Computed values

formula & space group & case & theory & remark & result \\
\hline
triclinic Sn$_3$Ge$_3$STe$_5$ & P1, #1 & V$_\text{Ge}^{0}$ (next to 2 S and 4 Te), 24-site supercell, all Δμ = 0 relative to the elemental phases & HSE06 & doubtful: it includes the strain energy of another functional's geometry & E$_{form}$ -0.01 eV \\
Cs2CuMnCl6 & I4/mmm & (100) surface, 14.4 Å film & SevenNet-0 (machine-learned potential) & - & surface formation energy 0.09 J/m^2 \\
monoclinic Nb$_2$V$_2$C$_3$ & C2/m, #12 & - & r2SCAN+SOC & - & density of states within about 0.2 eV of the Fermi energy 0.499 states/eV per atom \\
(110) tetragonal VMn$_2$Zn surface & P4/mmm, #123 & thickness t = 8.2 Å & EV93 & doubtful & total magnetic moment per atom 0.96 μ_B/atom \\
cubic Fe$_4$PtPd & F$\bar{4}$3m, #216 & - & AM05 & - & density of states within about 0.4 eV of the Fermi energy 0.894 states/eV per atom; spin polarisation in the vicinity of the Fermi level -7.80 %; largest single-site spin moment (m$_{max}$) 2.275 μB \\
Ni2AuSn4 & C2/m & - & PBEsol & - & density of states within about 0.4 eV of the Fermi energy 0.378 states/eV per atom \\
Li2HCl & R-3m & (11-20) surface, 15.0 Å film & PBEsol & - & IP 5.43 eV \\
ZrSe2Cl2 & C2/m & - & HSE06+D3 & - & average volume per atom 25.6 Å³ per atom \\
(110) orthorhombic Ti$_3$CN$_2$ surface & Cmcm, #63 & thickness t = 8.0 Å & MACE-MPA-0 (machine-learned potential) & - & surface formation energy 2.36 J/m^2 \\
(110) orthorhombic Ba$_3$Au$_3$Ag$_2$ surface & Cmcm, #63 & thickness t = 8.8 Å & SG4 & doubtful: it includes the strain energy of another functional's geometry & surface formation energy 0.63 J/m^2 \\
(110) tetragonal Mg$_4$GaSn$_5$ surface & P4/mmm, #123 & thickness t = 7.1 Å & r2SCAN+D3(BJ)-ATM & - & vacuum work function 4.02 eV \\
PdCuZnAl & F-43m & (110) surface, 10.6 Å film & PBEsol & - & surface formation energy 1.42 J/m^2 \\
monoclinic InAlTe$_3$ & Cc, #9 & Ge$_\text{Al}$, 1/6 substitution & BLYP+D3(BJ) & - & calculated energy separation between the highest filled and lowest empty states 0.000 eV \\
PdCrO4 & I41md & - & optB88-vdW & - & total magnetic moment per atom 0.32 μ_B/atom \\
Ta2Si & I4/mcm & Cd substituting for Si, 1 in 8 & PET-MAD-S 1.6 (machine-learned potential) & - & substitution energy E$_{sub}$ 3.77 eV \\
tetragonal Pd$_5$Cu$_4$ & I4/mmm, #139 & - & PBEsol & - & density of states within about 0.4 eV of the Fermi energy 0.972 states/eV per atom \\
L12 VRh$_3$ & - & Sn$_\text{V}$, 1/8 substitution & HSE06 & - & substitution energy E$_{sub}$ 0.03 eV \\
monoclinic In$_5$AlNP$_5$ & Cm, #8 & V$_\text{P}^{0}$ (site 3 of 5), 24-site supercell, all Δμ = 0 relative to the elemental phases & LDA & - & E$_{form}$ 2.41 eV \\
(110) monoclinic Mg$_3$ZnAl surface & C2/m, #12 & thickness t = 12.5 Å & PBEsol & - & density of states within about 0.2 eV of the Fermi energy 0.442 states/eV per atom \\
tetragonal YRhBi$_2$ & P4/nmm, #129 & - & HSE06 & doubtful: it includes the strain energy of another functional's geometry & enthalpy of formation -0.72 eV/atom \\
monoclinic Y$_2$Sc$_2$CdIn$_{11}$ & Cm, #8 & dopants far apart & HSE06 & - & density of states within about 0.4 eV of the Fermi energy 0.365 states/eV per atom \\
triclinic CrCoTe$_2$Br$_2$ & P$\bar{1}$, #2 & - & rVV10 & - & mean bond length at the Cr site for 6-fold coordination 2.658 Å \\
(010) orthorhombic ZrPtGe surface & Pnma, #62 & thickness t = 7.9 Å & r2SCAN & - & mean distance to the closest neighbouring atom 2.579 Å; slab thickness d between the centres of the outermost atoms 6.608 Å; minimum distance between any two atoms 2.446 Å \\
Mg2YPt9 & P4/mmm & Cu substituting for Mg, 1 in 4 & r2SCAN & - & substitution energy E$_{sub}$ 2.17 eV \\
Zr4NbGa3 & I4/mcm & - & MACE-MPA-0 (machine-learned potential) & - & average volume per atom 19.2 Å³ per atom \\
La3In3Ga & P-1 & neutral N interstitial, 28-atom cell & PBEsol & - & density of states within about 0.4 eV of the Fermi energy 0.821 states/eV per atom \\
GaAl2P2Sb & Cm & - & r2SCAN+SOC & doubtful & electron effective mass 0.36 m0 \\
orthorhombic Sr$_6$IrRh & Amm2, #38 & V$_\text{Sr}^{0}$ (site 3 of 4), 24-site supercell, all Δμ = 0 relative to the elemental phases & OFR2 & doubtful: it includes the strain energy of another functional's geometry & E$_{form}$ 1.40 eV \\
tetragonal MoCo$_3$ & I4/mmm, #139 & Co$_\text{Mo}^{0}$, 32-atom simulation cell, Mo-rich chemical potentials & PBEsol & - & E$_{form}$ 0.78 eV \\
ScPdIn$_2$ & - & (001) film, thickness: approx. 11 Å, indexing: ordered cell & r2SCAN & - & vacuum work function 4.06 eV \\
monoclinic ordered Hf$_{0.5}$Ti$_{0.5}$PtSe$_4$ & C2, #5 & sheet, 1L & rVV10 & doubtful: the cells may differ in a second way, such as a distortion that only some of them made, so their differences needn't come from the stated change & mean distance to the closest neighbouring atom 2.540 Å \\
In6NP3As2 & Cm & - & PBEsol & - & calculated band gap 0.00 eV \\